First-principles data

magnesium cadmium zinc sulfide Mg<sub>2</sub>CdZnS<sub>4</sub> (Pmn2<sub>1</sub>, No. 31) by r2SCAN+rVV10 => modulus of rigidity 22 GPa, Young's modulus of elasticity 58 GPa
Ni-Au-In compound NiAuIn (Imma, No. 74), (101)-oriented surface, spin polarisation off by r2SCAN => γ<sub>surf</sub> 1.15 J m-2
Ba<sub>2</sub>SrSeO<sub>6</sub> (Fm-3m, No. 225) by r2SCAN => ρ<sub>calc</sub> 6.07 g cm⁻³, decomposition energy ΔE<sub>d</sub> (compound minus competing phases) -52 meV atom⁻¹, cohesive energy (E<sub>coh</sub>) 4.85 eV per atom
FeCo4Al3 (P4/mmm) by r2SCAN (remark: the magnetic order is undecided) => magnetization M 0.68 Bohr magnetons per atom